Calculated properties

| formula | space group | system | functional | remark | result | expt. |
|---|---|---|---|---|---|---|
| Al8P3As5 | Cm, no. 8 | neutral As_P (site 2 of 3), 32 atoms per supercell, pure elements as reference | PBE+D3(BJ) | doubtful: it includes the strain energy of another functional's geometry | defect formation enthalpy ΔHf 0.21 eV | - |
| TaMoS2Se2 | P3m1, no. 156 | neutral V_Ta, 24 atoms per supercell, pure elements as reference | DFT-LDA | doubtful: it includes the strain energy of another functional's geometry | defect formation enthalpy ΔHf 4.36 eV | - |
| Li2AgBr3 | C2/m, no. 12 | (010) facet, 12.0 Å slab | PBE+D3 | - | electron affinity 3.48 eV | - |
| KLaSn2O6 | Amm2, no. 38 | - | r²SCAN | - | computed electronic band gap 1.73 eV | - |
| hafnium titanate | P2/c, no. 13 | (001) facet, 7.7 Å slab | GGA-PBE | - | computed electronic band gap 2.36 eV | HfTiO4 (orthorhombic, Pbcn): optical gap = 3.42 eV (nanostructure, nanocrystalline sputtered film, allowed indirect transition, optical transmission) |
| Fe2O3 | R-3c | (0001) surface, 8.9 Å film | GGA-PBEsol | - | electron work function 3.80 eV | work function = 4.5 eV (α, single crystal, (0001) face, ion-bombarded surface) |
| Sn3Ge5 | P-43m | - | GFN1-xTB (tight binding) | - | transverse elastic wave velocity in the polycrystal 2.069 km s⁻¹; Debye temperature from elastic wave velocities 230.3 K | - |
| CdZnSSe | P3m1 | (11-20) surface, 4.1 Å film | MACE-MPA-0 (machine-learned potential) | - | E_surf 0.16 J/m^2 | - |
| cobalt aluminide | P-6m2, no. 187 | (11-20) facet, 8.1 Å slab | GGA-PBEsol | - | computed electronic band gap 0.00 eV | bulk CoAl (Pm-3m): band gap = 0 eV (metallic, no gap) |
| Mg4ZnO5 | R-3m | neutral Mg vacancy (site 1 of 2), 40-atom cell | DFT-LDA | - | total magnetization of the cell 1.999 μB; max. atomic spin moment ms 0.277 μB | - |
| RuCo2 | P-3m1, no. 164 | (0001) facet, 6.2 Å slab | GGA-PBE | - | electron work function 4.96 eV | - |
| delafossite copper indium oxide | R-3m, no. 166 | (11-20) facet, 9.9 Å slab | MACE-MPA-0 (machine-learned potential) | - | E_surf 0.82 J/m^2 | - |
| MgSnSb2 | R3m, no. 160 | - | MS2 | - | near-Fermi-level density of states (DOS, window half-width ≈ 0.4 eV) 0.171 states/eV per atom | - |
| RuIrO4 | Cmmm, no. 65 | (010) facet, 12.6 Å slab | r²SCAN | - | nearest-neighbor distance averaged over all atoms 1.945 Å; film thickness t from the outermost nuclear positions 12.04 Å; separation of the closest pair of atoms 1.880 Å | - |
| GeSiO4 | P2, no. 3 | - | r²SCAN | - | static dielectric constant 5.2 | - |
| NaCuSe | P4/nmm | neutral Se vacancy, 24-atom cell | r²SCAN | - | average outward displacement of the defect's nearest neighbors -0.386 Å; maximum atomic displacement in the host lattice 1.167 Å | - |
| rhombohedral antimony | R-3m, no. 166 | Si_Sb, (0001)-oriented, in-plane biaxial strain of +1.5%, 1 of 32 sites doped | GGA-PBEsol | - | substitution energy E_sub 0.84 eV | - |
| BiSbSeTe2 | - | sheet | SCAN | - | ionization potential 5.39 eV | - |
| Ni3Ga2Sb2 | C2/m | - | GGA-PBE | - | mean atomic volume 17.3 Å^3/atom | - |
| beta-silicon carbide | - | N_C, 1 out of 16 | PET-OMat-S (machine-learned potential) | - | substitution energy E_sub -1.26 eV | - |
| TiSnS2Se2 | Pm | sheet, 1 layer | DFT-LDA | doubtful: it includes the strain energy of another functional's geometry | cleavage energy Ecl 0.28 J/m^2 | - |
| ferrous chloride | R-3m, no. 166 | - | rev-vdW-DF2 | - | a-axis lattice constant 3.471 Å; cell length c 17.54 Å; density 3.450 g/cm3; nearest-neighbor distance averaged over all atoms 2.449 Å; average interlayer spacing 5.847 Å | a = 3.593, c = 17.6 Å (CdCl2 type, 298 K), density = 3.16 g/cm³ (hexagonal, 298 K) |
| Si4O7N | P1, no. 1 | two dopants in close proximity | GGA-PBE | - | total magnetization of the cell 2 μB; max. atomic spin moment ms 0.573 μB; pair interaction energy (negative = attractive) -0.271 eV | - |
| TaMnAl10 | P312, no. 149 | neutral V_Al (site 4 of 5), 36-atom supercell | GGA-PBEsol | - | near-Fermi-level density of states (DOS, window half-width ≈ 0.4 eV) 0.367 states/eV per atom | - |